Simulation summary

| Formula | Symmetry | Case | Functional | Result |
|---|---|---|---|---|
| D022 Al3Ti | I4/mmm, No. 139 | - | DFT (PBE) | density of states within about 0.2 eV of the Fermi level 0.440 states/eV per atom; mean Fermi velocity 4.599 10⁵ m/s |
| TiPdSi2 | Pmn21 | +0.5% uniaxial strain along [001] | DFT (PBEsol) | density of states within about 0.2 eV of the Fermi level 0.419 states/eV per atom; energy relative to the unstrained cell 0.198 meV/atom; uniaxial stress, positive in tension 1.039 GPa |
| RhIrAl2 | P4/mmm | on the lattice of RhCoAl2 | r2SCAN+rVV10 | density of states within about 0.2 eV of the Fermi level 0.229 states/eV per atom; mean Fermi velocity 4.744 10⁵ m/s |
| ordered Sn2.5Ge0.5C2 | R3m, No. 160 | - | DFT (PBEsol) | density of states within about 0.2 eV of the Fermi level 0.321 states/eV per atom |